Calculated properties

With HSE06-D3(BJ)//r2SCAN+rVV10, we obtain for the reaction O-H* + SnCl4 → O-SnCl3* + HCl on non-crystalline SiO2 with 4.1 surface OH groups per square nanometer (1.45 nm² surface unit cell) (remark: r2SCAN+rVV10 missed its lab check on barriers; a lower path may exist; one patch of a glass that a learned potential made; the slab has a lower form) a barrier height measured from the adsorbed state of 0.88 eV and an energy of the transition state with respect to the separated reactants of 0.05 eV.
Calculations on the reaction Mo(MeCp)(CO)2(NO) → Mo(MeCp)(CO)(NO)* + CO* (Mo(MeCp)(CO)2(NO) = dicarbonyl(methylcyclopentadienyl)(nitrosyl)molybdenum) at a full inhibitor layer of butanethiol (bound by BuSH → C4H9* + S* + ½ H2; 2.7 per nm²) on clean tungsten (110) surface (1.48 nm² surface unit cell) with rev-vdW-DF2//r2SCAN+rVV10 (remark: not checked against measurements; the inhibitors move aside, over an unknown barrier; the top may be a constrained point on the way into the layer) yield an energy of the transition state with respect to the separated reactants of 0.45 eV and an inhibitor-induced shift in transition-state energy (inhibited minus uninhibited surface, each at its best site) of 6.24 eV.
Calculations on the reaction SiMe2(NMe2)2 → C6H17N2Si* + H* (by C-H scission, with the H going to the surface's N; SiMe2(NMe2)2 = bis(dimethylamino)dimethylsilane) on clean (100) surface of TiN (surface cell area 1.16 nm², p = 10 Pa) with transition-state theory on rev-vdW-DF2//r2SCAN+rVV10 (remark: this method missed its lab check on sticking probabilities; with estimated vibrations) yield a log10 of the forward rate constant from the adsorbed state (s⁻¹) at 250 °C of -0.6.
Calculations on the (F_i–H_i) defect complex in bixbyite indium(III) oxide (charge 0, atom: O with 1 H at 0.98 Å, 3 In at 2.13 to 2.25 Å, 1 F at 2.51 Å and 2 O at 2.64 to 2.65 Å, 1.0 Å from the defect) with PBEsol ΔSCF on r2SCAN geometries (remark: such values missed their lab check) yield a binding-energy shift of the O 1s photoemission peak from its position in the defect-free material of 1.37 eV.
Calculations on a Zn atom (neighbours O at 1.84, 1.91, 2.02 and 2.18 Å; nearest metal In at 2.98 Å; 3.22 Å from the defect) at interstitial H (charge +1; as a hydroxyl; nearest metals In at 2.7 Å, Ga at 2.7 Å, In at 2.8 Å, In at 2.8 Å and Ga at 3.2 Å) in amorphous indium gallium zinc oxide with an atomic ratio of In:Ga:Zn = 4:2:3 with r2SCAN (remark: such values missed their lab check; a learned potential made the glass) yield a C_Q(⁶⁷Zn) of -33.3 MHz and a quadrupolar asymmetry parameter ηQ of 0.58.
Calculations on the reactant complex of the gas-phase silylation AlH(CH3)2 + Si2Cl6 → AlH(SiCl3)(CH3) + SiCl3CH3 (singlet) with ωB97M-V//ωB97X-D3(BJ) (remark: not checked against measurements) yield a relative enthalpy at 298 K (vs. separated reactants) of -28.3 kJ/mol.
With rev-vdW-DF2, we obtain for SiH3 overlayer on δ-Ni2Si(100) with Ni termination (Miller indices for b < a < c) (1.05 nm² surface supercell) (remark: at best metastable in rev-vdW-DF2) a WF at 6.7 per nm² of 4.92 eV and a mean net charge per adsorbate from Bader analysis, coverage 6.7 per nm² of 0.16 e.
Calculations on the model's only Hf atom bonded to eight O in the orthorhombic Hf0.5Zr0.5O2 in a stack of orthorhombic Hf0.5Zr0.5O2 between TiN(111) electrodes with 5.6 more O per nm² with PBEsol on r2SCAN geometries (remark: atoms' shifts narrowly missed their lab check; one small model of the interface; the oxide has a head-to-head domain wall; the shift's zero is unsure by a few tenths of an eV; the frozen core made Hf's shifts 21% too large in test molecules) yield an initial-state Hf 4f binding-energy shift (relative to the mean line 3 to 5.5 Å from the metal in the orthorhombic Hf0.5Zr0.5O2) of 0.25 eV.